DFT results

We ran r2SCAN meta-GGA on AgIrY3 [Fmmm] and found that its perceptual lightness L* is 77, its a* coordinate in CIELAB color space is 2, its b* (CIELAB color) is 8 and its C*_ab is 9.

When Ga9Pd2Sr3 [Immm] is calculated with r2SCAN meta-GGA, the perceptual lightness L* is 81, the a* coordinate in CIELAB color space is 2, the b* (CIELAB color) is 2 and the C*_ab is 3.

We ran r2SCAN meta-GGA on DyRh2B2C [I4/mmm] and found that its perceptual lightness L* is 76, its a* coordinate in CIELAB color space is 0.00, its b* (CIELAB color) is -2 and its C*_ab is 2.

We ran r2SCAN+rVV10 on CaSe8Sr3Y3 [R-3m] and found that its perceptual lightness L* is 47, its a* coordinate in CIELAB color space is 0.00, its b* (CIELAB color) is -7 and its C*_ab is 7.

When YFe2B2C [I4/mmm] is calculated with r2SCAN meta-GGA, the perceptual lightness L* is 78, the a* coordinate in CIELAB color space is 0.00, the b* (CIELAB color) is 3 and the C*_ab is 3.

We ran r2SCAN meta-GGA on CaCuP2 [Cmcm] and found that its perceptual lightness L* is 73, its a* coordinate in CIELAB color space is 5, its b* (CIELAB color) is 8 and its C*_ab is 10.

When Ge3Ir4TaY2 [P-4m2] is calculated with r2SCAN meta-GGA, the perceptual lightness L* is 71, the a* coordinate in CIELAB color space is 2, the b* (CIELAB color) is -2 and the C*_ab is 2.

We ran r2SCAN meta-GGA on CuGa3Pd2Zn3 [P-62m] and found that its perceptual lightness L* is 85, its a* coordinate in CIELAB color space is 1, its b* (CIELAB color) is -1 and its C*_ab is 1.

When ordered ZnIn1.5Ga3.5 [P2/m] is calculated with r2SCAN meta-GGA, the perceptual lightness L* is 93, the a* coordinate in CIELAB color space is 0.00, the b* (CIELAB color) is 0.00 and the C*_ab is 0.00.

We ran r2SCAN meta-GGA on CuPdSn [I4mm] and found that its perceptual lightness L* is 80, its a* coordinate in CIELAB color space is 7, its b* (CIELAB color) is 9 and its C*_ab is 12.

We ran r2SCAN meta-GGA on Sc3RuGa3Ge2 [P-62m] and found that its perceptual lightness L* is 75, its a* coordinate in CIELAB color space is 2, its b* (CIELAB color) is -5 and its C*_ab is 5.

When Hf2PtV3 [R-3m] is calculated with r2SCAN meta-GGA, the perceptual lightness L* is 84, the a* coordinate in CIELAB color space is -3, the b* (CIELAB color) is 7 and the C*_ab is 8.

We ran r2SCAN meta-GGA on BaCu6P4 [I4/mmm] and found that its perceptual lightness L* is 64, its a* coordinate in CIELAB color space is 41, its b* (CIELAB color) is 29 and its C*_ab is 50.

We ran r2SCAN meta-GGA on HfZr3 [Pmm2] and found that its perceptual lightness L* is 83, its a* coordinate in CIELAB color space is -2, its b* (CIELAB color) is 2 and its C*_ab is 3.

We ran r2SCAN+rVV10 on GeLa4SeTe2 [P2/m] and found that its perceptual lightness L* is 59, its a* coordinate in CIELAB color space is 0.00, its b* (CIELAB color) is -1 and its C*_ab is 1.

When Au2K3 [Immm] is calculated with r2SCAN meta-GGA, the perceptual lightness L* is 50, the a* coordinate in CIELAB color space is 14, the b* (CIELAB color) is -9 and the C*_ab is 17.